First-principles data

Formula, Symmetry, Case, Method, Remark, Result
H/Si(100)-(2×1) with one H at each end of every dimer, -, "reaction Si-H* + SiH3Me → Si-SiH2Me* + H2 (ligand exchange on a hydrogen-ended surface), 1.18 nm² supercell", HSE06-D3(BJ)//r2SCAN+rVV10 with a ωB97M-V cluster correction, not checked against measurements; a state may be no true minimum, E(adsorbed products before desorption) − E(separated reactants) -0.21 eV; E_des of the gas-phase product 0.06 eV
CTa₂, #164, Mg at an interstitial site, RPBE on r2SCAN geometries, not checked against measurements, "dissolution energy of Mg, referenced to bulk Mg 7.03 eV"
AlN(101̄0) fully covered with Al–OH and N–H groups (one adsorbate per top-layer Al or N), -, "band of the Al-O stretch of OH bonded to Al (2 modes per cell) at the reacting site after the step O-H* + HfCl4 → O-HfCl3* + HCl, cell area 0.9 nm²", DFT-PBEsol, the product may have lower forms, intensity-weighted harmonic frequency ΣI_iω_i/ΣI_i 791 cm⁻¹
V_In–H complex near the a-HfO₂/a-In₂O₃ interface, -, 0.8 Å from interface 1 on the amorphous In₂O₃ side, DFT-HSE06, one site in one model; this method missed its lab check, "one third of the trace of the 17O hyperfine tensor A, atom with the most spin, charge state +1 -71.1 MHz"
SnO₂ in the amorphous state, -, "reaction Sn-O + H2O → Sn-OH + H-O of one molecule with one Sn-O bond, attack on Sn bonded to 7 O, cleaving one typical 2.04 Å bond to O that links 3 Sn, at 109° and 133° to that bond", transition-state theory on r2SCAN+rVV10, "not checked against measurements; a learned potential made the glass; other bonds change too; may be several orders of magnitude too high; the search is unsure in glasses with a metal; includes the molecule's move from another atom, where it may react more easily; rough, as the saddle's unstable mode wasn't resolved; no tunnelling or back reaction", "log10 rate coefficient (s⁻¹, molecule already at the bond, 25 °C) -15.1"
Al diffusion along the coincidence interface of Rh(111) with O-terminated α-quartz SiO2(0001), -, "matched at 13:4 surface cells, rotated by 13.9°, SiO2 strained by -1.5% and -1.5%", RPBE, the same calculation in r2SCAN missed its lab check; an idealized interface, relative stability of substitutional Al (energy above the lowest-energy Al state there) 0.00 eV
amorphous In-Ga-Zn oxide (In:Ga:Zn = 5:1:6), -, "O atom (bonded to 1 In and 3 Zn; 2.94 Å from the defect) at an O vacancy holding one H (charge +1; as H on metal; the missing O was bonded to 2 In and 2 Zn; nearest metals In at 1.8 Å, In at 2.1 Å, Zn at 2.4 Å, Zn at 2.7 Å and Zn at 2.9 Å)", DFT-r2SCAN, "not checked against measurements; a learned potential made the glass; includes a lasting rearrangement of the glass; without the cell's charged background, about 0.2 eV higher per unit of positive charge; with the core hole its sign may differ", initial-state O 1s core-level shift (CLS) from the mean O binding energy in the defect-free film 0.17 eV; initial-state chemical shift of the O 1s XPS binding energy from the same atom's defect-free value 0.17 eV
parallel bilayer of CdI₂-type ZnBr₂ on PtSe₂ in AbC AbC stacking, -, "sites labeled bottom to top, uppercase for anions and lowercase for cations, strained to the same lattice parameter", HSE06-D3(BJ) on r2SCAN+rVV10 geometries, not checked against measurements, potential step ΔV (upper minus lower vacuum) 181.3 mV
(100) surface of Si₀.₅Ge₀.₅ in the 2×1 reconstruction with one H at each end of every dimer, -, "etch step (*Si)Si(OH)3 + H2O(g) → *SiH + Si(OH)4(g) (H2O breaking the last Si-Si back bond; once the site has reacted with 2 H2O), reactant geometry at the Si center: r(Si-O) = 1.63, 1.64, 1.64 Å, r(Si-Si) = 2.35 Å, the 2.35 Å bond dissociates, in-plane cell area 1.22 nm²", transition-state theory on HSE06-D3(BJ)//r2SCAN+rVV10, r2SCAN+rVV10 missed its lab check on barriers; one random arrangement of the alloy, log10(r/s⁻¹) for barrier crossing per vacant site from the gas at 1 Torr and 25 °C -14.7; log10(r/s⁻¹) for barrier crossing per vacant site from the gas at 1 Torr and 250 °C -7.6; log10(r/s⁻¹) for barrier crossing per vacant site from the gas at 1 Torr and 600 °C -3.7; decadic logarithm of the barrier-crossing rate constant in s⁻¹ from the adsorbed state at 25 °C -10.2; decadic logarithm of the barrier-crossing rate constant in s⁻¹ from the adsorbed state at 250 °C -0.8; decadic logarithm of the barrier-crossing rate constant in s⁻¹ from the adsorbed state at 600 °C 4.3
"gallium zinc oxide (amorphous, 1 Ga per 1 Zn)", -, "O atom (of a hydroxyl; neighbours Ga at 1.89 Å (which has 4 O), Zn at 2.01 Å (4 O), Zn at 2.25 Å (4 O); H at 1.011 Å; 1.01 Å from the defect) at interstitial H (charge +1; as a hydroxyl; nearest metals Ga at 2.3 Å, Zn at 2.4 Å, Zn at 2.5 Å, Ga at 2.7 Å and Ga at 2.8 Å)", LAK ΔSCF on r2SCAN geometries, "a learned potential made the glass; without the cell's charged background, about 0.2 eV higher per unit of positive charge", ΔE_B(O 1s) with respect to the pristine-film O average 1.61 eV
TaN, P-62m, "C trapped at a vacancy of Ta, the lowest of the inequivalent Ta sites, C next to 1 N, host N displaced off the lattice sites", RPBE on rescaled r2SCAN geometries, "not checked against measurements; the lowest interstitial has a host atom off its site, which may take a high barrier to reach; in the undisturbed crystal it would dissolve less, bind to vacancies much more strongly and perhaps move faster; includes the vacancy's move to another kind of site; a site further from the vacancy may bind it more", "interstitial C–vacancy binding energy without zero-point correction (positive = attractive) -0.85 eV; zero-point-corrected vacancy binding energy E_bind of interstitial C (ZPE from r2SCAN, positive when binding is favorable) -0.84 eV"
La-doped HfO2/SiO2 on Si(001), -, added B atom (bonded to 1 O at 1.35 Å and 2 Si at 2.08 Å; 1.0 Å into the Si from the Si/SiO2 interface at the channel's lower face) at a Si dangling bond (backed by two Si and one O) with B in place of the Si (charge 0; 1.0 Å into the Si from the Si/SiO2 interface at the channel's lower face) in a stack, HSE06 ΔSCF, atoms' shifts narrowly missed their lab check; one small model of the interface, Si-VBM-referenced B 1s binding energy E_b with single-line calibration to experiment 189.72 eV